First-principles data

formula, symmetry, case, functional, VBM depth below vacuum [eV]
Mg2Zn2S3Se, P3m1, "(11-20) surface, 7.9 Å film", optB88-vdW, 6.16
diamond cubic elemental silicon, -, "(111) slab, 6.3 Å thick hydrogen-passivated film", HSE06 hybrid DFT, 5.34
lithium nitride hydride, -, "(001) film, slab thickness of about 10 Å", WC, 2.36
1T-stannic selenide, P-3m1, "sheet, 1 layer thick", r2SCAN+D3(BJ), 6.33